Simulation summary

r2SCAN with a full core hole run on non-crystalline InGaZnO4 formed by cooling at 270 kelvin per picosecond, O atom (neighbours Ga at 1.88 Å (which has 4 O), Ga at 2.04 Å (5 O), In at 2.22 Å (6 O), In at 2.49 Å (5 O)), lower-energy rearrangement of defect-free quenched sample 5, with a broadening of 1 eV, photon energies calibrated to the peak measured for ZnO (remark: such values missed their lab check; a learned potential made the glass) finished: onset of the O K-edge absorption (where the cross-section reaches 0.25 Mb) = 532.03 eV, centroid of the O K-edge absorption (over 528 to 548 eV) = 538.49 eV, peak energy of the O K-edge absorption (1st of 2 peaks) = 534.2 eV, peak energy of the O K-edge absorption (2nd of 2 peaks) = 536.5 eV